First-principles data

Crystal, Space group, Case, observed, Theory, Remark, Result
trigonal Al3Ga3P2Sb4, P3m1, -, -, DFT-r2SCAN, -, lowest optical phonon at the zone centre (negative if imaginary) 34.71 cm⁻¹
Au4AgSn3, Pmm2, "+2% uniaxial strain along [001], other dimensions held", -, DFT-PBEsol, -, lowest optical phonon at the zone centre (negative if imaginary) 25.82 cm⁻¹
orthorhombic CdHgZn3Te5 (cadmium mercury zinc telluride), Imm2, -, -, DFT-r2SCAN, -, lowest optical phonon at the zone centre (negative if imaginary) 24.27 cm⁻¹; mean lattice thermal conductivity at 300 K 2.294 W/(m K); mean lattice thermal conductivity at 300 K with a single isotope of each element 2.329 W/(m K)
tetragonal K2HgSnSe4 (potassium mercury tin selenide), I-42m, +3% biaxial strain in the (001) plane, -, DFT-PBEsol, -, lowest optical phonon at the zone centre (negative if imaginary) 35.88 cm⁻¹
tetragonal KAuTe2 (potassium gold telluride), P4/mbm, on the lattice of KAuSe2, -, PET-OMat-S (machine-learned potential), -, lowest optical phonon at the zone centre (negative if imaginary) 19.30 cm⁻¹
AuPd, I41/amd, -, -, PET-MAD-S 1.6 (machine-learned potential), -, lowest optical phonon at the zone centre (negative if imaginary) 106.1 cm⁻¹
Mg3Zn2S5, R3m, -, -, DFT-PBEsol, -, lowest optical phonon at the zone centre (negative if imaginary) 44.12 cm⁻¹; mean electronic relative permittivity 4.874; long-wavelength refractive index (mean over directions) 2.208; birefringence (extraordinary less ordinary index) -0.045
orthorhombic intermetallic NbRh5, Cmmm, "+2.4% biaxial strain in the (001) plane, other dimensions held", -, DFT-PBEsol, -, lowest optical phonon at the zone centre (negative if imaginary) 128.0 cm⁻¹
SrCO3, R3m, +1% uniaxial strain along [1-100], "unstrained SrCO3 (aragonite type, Pnma): refractive index = 1.62 (average over the principal directions)", DFT-PBEsol, -, lowest optical phonon at the zone centre (negative if imaginary) 118.3 cm⁻¹; mean electronic relative permittivity 2.902; long-wavelength refractive index (mean over directions) 1.704
orthorhombic perovskite barium titanium oxide, -, -, "refractive index = 2.395 (orthorhombic, at 589 nm, least principal value); BaTiO3 (P4mm): electronic permittivity = 5.8 (from n squared)", DFT-PBEsol, -, lowest optical phonon at the zone centre (negative if imaginary) -72.82 cm⁻¹; mean electronic relative permittivity 6.054; long-wavelength refractive index (mean over directions) 2.461
tetragonal intermetallic MgY2Ag, P4/mmm, -, -, DFT-PBEsol, -, lowest optical phonon at the zone centre (negative if imaginary) 91.70 cm⁻¹
trigonal Mn6N (manganese nitride), P-31m, -0.8% biaxial strain in the (0001) plane, -, SevenNet-l3i5 (machine-learned potential), -, lowest optical phonon at the zone centre (negative if imaginary) 72.91 cm⁻¹
monoclinic niobium diarsenide (NbAs2), C2/m, -, -, rev-vdW-DF2, -, lowest optical phonon at the zone centre (negative if imaginary) 126.8 cm⁻¹
rhombohedral intermetallic PdAuCu2, R3m, -, -, EAM (force field), -, lowest optical phonon at the zone centre (negative if imaginary) 51.49 cm⁻¹
RbPtO6Cl, P312, "+1% uniaxial strain along [0001], other dimensions held", -, DFT-PBEsol, -, lowest optical phonon at the zone centre (negative if imaginary) 61.84 cm⁻¹; mean electronic relative permittivity 4.965; long-wavelength refractive index (mean over directions) 2.228; birefringence (extraordinary less ordinary index) -0.852
trigonal intermetallic PtCu3Ag2, P-3m1, on the lattice of NiCu3Ag2, -, DFT-PBEsol, -, lowest optical phonon at the zone centre (negative if imaginary) 48.98 cm⁻¹
tetragonal CaCo2SiGa, I4mm, on the lattice of CaCo2SiSb, -, DFT-PBEsol, -, lowest optical phonon at the zone centre (negative if imaginary) 146.5 cm⁻¹
CdAg5, F-43m, -, -, HISS, -, lowest optical phonon at the zone centre (negative if imaginary) -38.90 cm⁻¹
tetragonal intermetallic VPd2Au, P4/mmm, -, -, DFT-HSE06, -, lowest optical phonon at the zone centre (negative if imaginary) 73.18 cm⁻¹
rhombohedral CdGa4Bi4Se (cadmium gallium bismuth selenide), R3m, -, -, PET-OMAD-S (machine-learned potential), -, lowest optical phonon at the zone centre (negative if imaginary) 18.93 cm⁻¹
monoclinic Nb2GaInMg4N8, Pm, -, -, MACE-MPA-0 (machine-learned potential), -, lowest optical phonon at the zone centre (negative if imaginary) 98.18 cm⁻¹
LiBiTe2, R-3m, -, -, DFT-PBEsol, -, lowest optical phonon at the zone centre (negative if imaginary) 65.90 cm⁻¹
Cd2Be3S2Te3, R3m, -, -, DFT-r2SCAN, -, lowest optical phonon at the zone centre (negative if imaginary) 29.10 cm⁻¹
tetragonal FeCuBaYO5, P4mm, +2% uniaxial strain along [001], -, DFT-r2SCAN, not the ground state, lowest optical phonon at the zone centre (negative if imaginary) 87.66 cm⁻¹